{"formula": "Tl2CuAgCl6", "sg": "#139", "case": "neutral Tl_Cl (site 2 of 2), 30-site supercell, all Δμ = 0 relative to the elemental phases", "xc": "r2SCAN", "remark": "doubtful: the cell's symmetry or starting geometry may have kept it from a lower structure", "energy of formation [eV]": 0.00}
{"formula": "Al5Co2Hf", "sg": "#139", "case": "(100) face, 5.9 Å thick film", "xc": "PBEsol", "electronic DOS in a window of about ±0.2 eV centered on the Fermi energy [states/eV per atom]": 0.923}
{"formula": "corundum-type indium(III) oxide", "sg": "#167", "case": "(11-20) face, 11.0 Å thick film", "xc": "r²SCAN+rVV10", "EA [eV]": 5.83, "lab value": "In2O3 (Ia-3): electron affinity = 4.3 eV"}
{"formula": "Fe6Co", "case": "(11-20) film, about 10 Å thick ({321} on the underlying cubic axes)", "xc": "PBEsol", "a [Å]": 2.422, "unit cell dimension b [Å]": 6.093, "mean nearest-neighbour (NN) spacing [Å]": 2.380, "thickness between the outermost atoms [Å]": 9.529}